Simulation summary

Formula; Space group; System; Method; Result
Si3N4; -; recoiling N atom, β-Si3N4 structure, off the threefold axes, bonded to 3 Si, 182-atom cell at 0 K, kicked along [0.1 -0.05 -0.05 1], 38° from pointing at a bonded neighbour, on a line that passes 1.1 Å from the Si atom 1.4 Å ahead, one trajectory after a recoil of 20.6 eV; r2SCAN molecular dynamics; "time at which the potential energy reaches its maximum 43.8 fs; PKA displacement at the potential energy maximum 2.47 angstrom; minimum N–N distance reached in the cell 1.35 angstrom; minimum N–Si distance reached in the cell 1.32 angstrom; minimum Si–Si distance reached in the cell 2.54 angstrom"
Si; Fd-3m; recoiling Si atom, bonded to 4 Si, 144-atom cell at 0 K, kicked along [0.77 -1 0.16], 43° from pointing at a bonded neighbour, on a line that passes 0.7 Å from the Si atom 3.8 Å ahead, one trajectory after a recoil of 14.3 eV; r2SCAN molecular dynamics; "time at which the potential energy reaches its maximum 89.3 fs; PKA displacement at the potential energy maximum 3.90 angstrom; minimum Si–Si distance reached in the cell 1.87 angstrom"
SiGe; F-43m; Si PKA, PKA coordinated by 4 Ge, 144-atom supercell, 0 K, recoil about 3° off [110] and 38° from the direction to a bonded neighbor, impact parameter 0.2 Å with the Si atom 3.9 Å ahead, single trajectory, PKA energy 20.6 eV; r2SCAN molecular dynamics; "time at which the potential energy reaches its maximum 158.2 fs; PKA displacement at the potential energy maximum 4.57 angstrom; minimum Ge–Ge distance reached in the cell 2.28 angstrom; minimum Ge–Si distance reached in the cell 1.76 angstrom; minimum Si–Si distance reached in the cell 2.04 angstrom"